DFT results

L12 ScIn₃, single palladium impurity atom by DFT (r2SCAN) -> E_sol(Pd_In) -1.25 eV, E_sol(Pd_In) at the solubility limit 0.04 eV, misfit volume of substitutional palladium on the indium sublattice -16.8 Å^3, E_b(Pd_In–vacancy) 0.00 eV